AlAuSe₂ (C2/c) by PET-OMat-S (machine-learned potential) -> Debye temperature from elastic constants 225.5 K
H₆RuSr₂ (Fm3̄m) by r²SCAN+D3(BJ)-ATM -> low-frequency dielectric constant 9.6